- Cl-terminated α-cristobalite SiO2(101) (4.9 Cl nm⁻²), etch step (*O)3SiCl + HF(g) → (*O)3SiF + HCl(g) (HF replacing Cl), 1.63 nm² cell: r²SCAN+rVV10 Si-F distance at the transition state (a bond that the reaction forms) 1.88 Å, Cl-H distance at the transition state (a bond that the reaction forms) 1.61 Å, scissile F–H bond length in the transition structure 1.09 Å, scissile Si–Cl bond length in the transition structure 2.34 Å, transition-state imaginary frequency ν‡ (lower limit) 339 1/cm
- (2×1)-reconstructed Si(100) carrying one H on every dimer atom, etch step (*Si)Si(OH)3 + HF(g) → *SiH + SiF(OH)3(g) (HF breaking the last Si-Si back bond; once the site has reacted with 2 H2O), 1.18 nm² cell: r²SCAN+rVV10 r(Si-F) at the TS, bond formed 2.29 Å, r(Si-H) at the TS, bond formed 1.79 Å, F-H separation at the saddle point (bond broken in the reaction) 1.28 Å, Si–Si distance at the saddle point, bond broken by the reaction 2.71 Å, ν_imag of the transition state (lower bound) 984 1/cm
- (2×1)-reconstructed Si0.5Ge0.5(100) surface with each dimer atom terminated by one hydrogen atom, etch step (*GeH)(*Si)2SiF + HF(g) → (*Si)2SiF2 + *GeH2 (HF breaking the Si-Ge dimer bond), at the Si that starts bonded to F at 1.62, Si at 2.35, Si at 2.36 and Ge at 2.46 Å, whose 2.46 Å bond breaks, 1.22 nm² cell: r²SCAN+rVV10 (remark: one random arrangement of the alloy) Si-F distance at the transition state (a bond that the reaction forms) 2.06 Å, Ge-H distance at the transition state (a bond that the reaction forms) 2.09 Å, scissile F–H bond length in the transition structure 1.00 Å, scissile Si–Ge bond length in the transition structure 2.99 Å, transition-state imaginary frequency ν‡ (lower limit) 260 1/cm